Computed values

compound; space group; case; method; result
Hf3TaCN3; Pmmm; -; HSE06 hybrid DFT; calculated band gap 0.00 eV
MgZrIrIn; F-43m, No. 216; +1.5% biaxial strain in the (001) plane; r²SCANh; "calculated smallest direct gap 1.971 eV; energy relative to the unstrained cell 3.021 meV/atom; mean in-plane stress, positive in tension 1.925 GPa"
Zn₂SnGeP₄; I-4, No. 82; +1.2% shear strain between [100] and [001]; r2SCAN meta-GGA; "mean distance to the nearest neighbour 2.370 Å; shortest distance from P to its first shell of neighbours 2.339 Å; longest distance from P to its first shell of neighbours 2.513 Å"
Sn₅ZnS₃Se₃; R3, No. 146; -; r²SCAN+rVV10+SOC; volume 30.2 Å³/atom
Ca2SnF8; C2/m; -; r2SCAN meta-GGA; static dielectric constant 7.1
Cd5Cu; P4/mmm; on the lattice of Au5Cu; r2SCAN meta-GGA; "mean distance to the nearest neighbour 2.768 Å; mean distance from the Cd site to its 12 nearest neighbours 2.889 Å"
LaFClI; R3m, No. 160; -; r²SCAN+D3(BJ); formation energy -3.15 eV/atom
Mo₂SSeTe₂; R3m, No. 160; -2.4% biaxial strain in the (0001) plane; r²SCAN+rVV10; mean in-plane stress, positive in tension -5.109 GPa